Simulation summary

With r2SCAN, we obtain for the (101) face of digallium pentatelluride (I4/m) (10.3 Å film) an E_vac − E_CBM of 4.31 eV. Calculations on the (010) face of osmium ditelluride (Pnnm) (16.0 Å film) with N12 yield an E_vac − E_CBM of 4.35 eV. Calculations on the (010) face of HgMgS₂ (Pmc2₁) (21.0 Å film) with PBEsol yield an E_vac − E_CBM of 4.91 eV. Calculations on a two-dimensional (2D) nanosheet of Bi₅SbS₄Te₅ (Cm) (1 layer) with r2SCAN yield an E_vac − E_CBM of 4.59 eV. Calculations on the (100) face of baryte (barium sulfate) (4.4 Å film) with vdW-DF3-opt1 yield an E_vac − E_CBM of 1.78 eV. With PBEsol, we obtain for Pt substituting for Ni in a sheet of NiS2 (1 in 8) an E_vac − E_CBM of 4.51 eV. Calculations on the (11-20) surface of LiBaInCl6 (P312) (6.6 Å film) with HISS yield an E_vac − E_CBM of 3.50 eV. With HSE06, we obtain for the (110) surface of Ag2CdSiS2Se2 (Fmm2) (14.1 Å film) an E_vac − E_CBM of 4.90 eV. Calculations on a two-dimensional (2D) nanosheet of CoMn₂O₆ with r2SCAN+rVV10 yield an E_vac − E_CBM of 7.63 eV. Calculations on the (11-20) surface of PbAl2ZrO6 (P-3m1) (5.2 Å film) with WC yield an E_vac − E_CBM of 3.12 eV. Calculations on a neutral Sn vacancy (next to 5 S and 1 Se) in a sheet of Sn2PtS5Se (27-atom cell) with PBEsol (remark: doubtful) yield an E_vac − E_CBM of 5.56 eV. With rVV10, we obtain for a sheet of HfTe5 (Cm) (1 layer) an E_vac − E_CBM of 4.62 eV. Calculations on the (110) face of Li₂BrI (I-42d) (10.7 Å film) with HSE06 yield an E_vac − E_CBM of 1.78 eV. With HSE06, we obtain for the (11-20) face of CuMgAs (P3m1) (4.1 Å film) an E_vac − E_CBM of 3.78 eV. With PBEsol, we obtain for a thin film exposing the (11-20) face of CdBaOS (about 8 Å thick (on the ordered crystal's own axes), with Sr for the outermost Ba) an E_vac − E_CBM of 2.91 eV. Calculations on the (100) surface of BaCaCdAs2 (Cmc21) (8.8 Å film) with r2SCAN+rVV10 yield an E_vac − E_CBM of 2.87 eV. Calculations on the (010) face of SnSi₆C (Cm) (5.5 Å film) with PBEsol yield an E_vac − E_CBM of 4.82 eV. With r2SCAN, we obtain for a thin film exposing the (11-20) face of Al₃GaP₃As (about 10 Å thick (on the ordered crystal's own axes), with Sb for the outermost As) an E_vac − E_CBM of 3.85 eV. With LDA, we obtain for the (100) face of Bi₂Se₂Te (Immm) (10.6 Å film) an E_vac − E_CBM of 4.85 eV. With PBEsol, we obtain for the (100) surface of Cd2SeTe (P4/nmm) (8.3 Å film) an E_vac − E_CBM of 3.89 eV. With PBEsol, we obtain for the (11-20) surface of CsLiTeCl6 (P312) (9.9 Å film) an E_vac − E_CBM of 4.99 eV. Calculations on a two-dimensional (2D) nanosheet of rhenium ditelluride (P-1) (1 layer) with MVS yield an E_vac − E_CBM of 3.88 eV. Calculations on the (11-20) face of Sc₂SiS (R-3m) (3.7 Å film) with r2SCAN yield an E_vac − E_CBM of 3.94 eV. Calculations on the (001) face of lanthanum diselenide (P2₁/c) (16.8 Å film) with HSE06 yield an E_vac − E_CBM of 3.53 eV.